DFT results

Formula & Functional & Remark & Result \\
\hline
CuZn deposited on Si (001) & r2SCAN with HSE06 band edges & this method failed its lab check & electron barrier 0.48 eV; hole barrier 0.64 eV \\
R32 Ni3S2(01-12) on P-4m2 Ga2AsP(100) [zincblende (110)] & r2SCAN+rVV10 with HSE06 band edges & this method failed a lab check: a barrier's change between two metals on one substrate & electron barrier 1.16 eV; hole barrier 0.60 eV \\
β-gallia-structured Al2O3 (100) covered by Bi (0001) & r2SCAN+rVV10 with HSE06 band edges & - & electron barrier 2.50 eV \\
La3In deposited on BAs (110) & r2SCAN with HSE06 band edges & this method failed its lab check & electron barrier 1.44 eV; hole barrier 0.32 eV \\
Dy deposited on In2AsP (001) & r2SCAN with HSE06 band edges & this method failed a lab check: a barrier's change between two contacts on one III–V crystal; this method failed a lab check: a barrier's change between two nitrides or other such compounds on Si or Ge; 4f levels left out & electron barrier -0.37 eV; hole barrier 1.12 eV \\
Mo3Si on InGaP2(001) & r2SCAN with HSE06 band edges & this method failed a lab check: a barrier's change between two contacts on one III–V crystal; this method failed a lab check: a barrier's change between two nitrides or other such compounds on Si or Ge & electron barrier 0.78 eV; hole barrier 0.96 eV \\
ErSi deposited on Si (110), with Be segregation & r2SCAN with HSE06 band edges & this method failed its lab check; 4f levels left out & electron barrier 0.41 eV; hole barrier 0.71 eV \\
ErH2 deposited on AlGaN2 (0001) & r2SCAN with HSE06 band edges & this method failed its lab check; 4f levels left out & electron barrier 1.49 eV; hole barrier 2.69 eV \\